| Crystal | Space group | System | Functional | Remark | Result |
|---|---|---|---|---|---|
| GaAl₂Te₃ | C2/m, #12 | - | HSE06+D3(BJ) | - | incompressibility 29 GPa |
| CrGa₂ | P6/mmm, #191 | - | MACE-MPA-0 (machine-learned potential) | - | cell volume per atom 14.8 Å3/atom |
| Pd₇Sn | Fm-3m, #225 | - | r2SCAN+SOC | - | formation enthalpy -0.27 eV atom⁻¹ |
| Zr2PbGeS6Se2 | Cm | at 4.5 GPa | HSE06+D3(BJ) | - | theoretical Eg^dir 1.165 eV |
| Ta₂Co₃Ru₃ | Fmmm, #69 | - | GGA-PBEsol | - | cell volume per atom 13.0 Å3/atom |
| Cs₃RbBr₃I | Amm2, #38 | - | r2SCAN+D3(BJ)-ATM | doubtful: it includes the strain energy of another functional's geometry | formation enthalpy -2.10 eV atom⁻¹ |
| In₄N₃Sb | Pm, #6 | - | GFN1-xTB (tight binding) | doubtful: it relaxed to a cell whose proportions differ from the given one's by over 8% | lowest optical-branch frequency at the BZ center (negative for an imaginary mode) 22.14 1/cm |
| SrCd2TeO6 | R-3 | - | PBEsol+D3(BJ) | - | theoretical band gap 1.59 eV |